Simulation summary

monoclinic GeSi5N8 (Pm), ε_biax = +2.4% in the (010) plane
functional: GFN1-xTB (tight binding)
me*: 0.89 mₑ

hexagonal Sc2LuAlO6 (P-6m2)
functional: r2SCAN
ρ_calc: 5.346 g/cm^3
mean NN distance: 2.011 Å
lattice constant a: 3.436 Å
cell parameter along the c axis: 11.78 Å
avg. NN distance at the Lu site (3 neighbors): 1.984 Å

monoclinic HfPtS4 (P2/m), ε_biax = +1.5% in the (100) plane
functional: optB88-vdW
cell volume per atom: 21.1 Å³ per atom

tetragonal NiCu2Ag (P4/mmm)
functional: PBE
remark: without LO-TO splitting
maximum zone-center phonon frequency (no LO-TO splitting): 227 cm⁻¹

NaBaZrBiO6 (P4/nmm), -1% uniaxial strain along [110]
functional: SCAN
calculated minimum direct band gap: 1.977 eV

Mg5ZnO6 (C2/m), +2% biaxial strain in the (001) plane
functional: PBE
lattice constant a: 13.39 Å
b: 3.077 Å
cell parameter along the c axis: 5.981 Å
ρ_calc: 3.920 g/cm^3
mean NN distance: 2.141 Å
shortest Zn nearest-neighbour distance: 2.168 Å

orthorhombic CrMoO6 (Pmm2)
functional: PBEsol
formation energy from the elements: -1.73 eV per atom

TiSi2O6 (C2)
functional: LDA+U
remark: doubtful
me*: 3.85 mₑ